Calculated properties

Zn₂Cu₆Ge in P1̄
functional: r2SCAN meta-GGA
absorption of a small sphere in water (400 to 700 nm): 18 μm²/μm³
absorption of a small sphere in water (700 to 1350 nm): 2.1 μm²/μm³

LaAm5N6 in C2/m
functional: r2SCAN meta-GGA
resistivity times mean free path along worst axis: 33.2 ×10⁻¹⁶ Ω m²
spin polarisation of current: 100 %

Rb2AgBi in Cmcm
functional: r2SCAN+rVV10
bulk modulus: 17 GPa

ScY₂Rb₃O₆ in C2/m
functional: r2SCAN shifted to the HSE06 gap
refractive index at 589 nm (perpendicular to the ab plane): 1.83
refractive index at 589 nm (along a): 1.89
refractive index at 589 nm (along b): 1.89

CdFrCl₃ in Pm3̄m
functional: r2SCAN+rVV10
volume: 28.8 Å³/atom

Fe₆Ge₂B in P6̄2m
functional: r2SCAN meta-GGA
net moment: 1.52 μB/atom

Nb₂Y₂C₃ in C2/m
functional: r2SCAN meta-GGA
colour CIELAB (L*): 71
colour CIELAB (a*): 3
colour CIELAB (b*): 4
colour CIELAB (C*): 6

Ca2PdPt3Al4 in P-4m2
functional: r2SCAN meta-GGA
field gradient Vzz (Ca): 1.12 ×10²¹ V/m²
field gradient's asymmetry (Ca): 0.32
quadrupole coupling size (Ca): 1.11 MHz
highest NQR line (Ca): 0.234 MHz
field gradient Vzz (Pd): 9.94 ×10²¹ V/m²
field gradient's asymmetry (Pd): 0.00

Cu₅Pt₅B₂ in F4̄3m
functional: r2SCAN meta-GGA
bulk modulus: 222 GPa

In₃PdY in Pnma
functional: r2SCAN meta-GGA
mean Bader charge (Y): 1.59 e
mean Bader charge (Pd): -1.06 e
mean Bader charge (In): -0.18 e

Ta2RhAu in P4mm
functional: r2SCAN meta-GGA
electrons per atom (filled shells, Ta 5d): 3.9
band centre from the Fermi level (filled shells, Ta 5d): -2.87 eV
electrons per atom (filled shells, Rh 4d): 8.3
band centre from the Fermi level (filled shells, Rh 4d): -2.91 eV
electrons per atom (filled shells, Au 5d): 9.5
band centre from the Fermi level (filled shells, Au 5d): -5.74 eV

Cs3PmV2O8 in P-3m1
functional: r2SCAN meta-GGA
remark: 4f levels left out
energy above hull: 0.0 meV/atom
density: 4.65 g/cm³

ZrAl2Ge2 in Cmcm
functional: r2SCAN meta-GGA
mean Bader charge (Zr): 1.47 e
mean Bader charge (Al): 0.42 e
mean Bader charge (Ge): -1.16 e

KPuO₅P in C2/c
functional: r2SCAN meta-GGA
magnetisation: 0.38 T

InFeF₆ in R3̄
functional: r2SCAN+U
field gradient Vzz (Fe): -0.59 ×10²¹ V/m²
field gradient's asymmetry (Fe): 0.01
field gradient Vzz (In): -1.01 ×10²¹ V/m²
field gradient's asymmetry (In): 0.01
quadrupole coupling size (In): 18.8 MHz
highest NQR line (In): 3.14 MHz

FeNb₅ in P4/mmm
functional: r2SCAN meta-GGA
volume: 16.9 Å³/atom